{"formula": "Cl1 Cs1 I1 K1", "sg": "#123", "case": "at 0.5 GPa", "xc": "HSE06@PBE", "calculated band gap Eg [eV]": 4.98}
{"formula": "MnCoAsBr", "sg": "P3m1", "case": "at 4 GPa", "xc": "optB86b-vdW", "calculated band gap Eg [eV]": 0.00}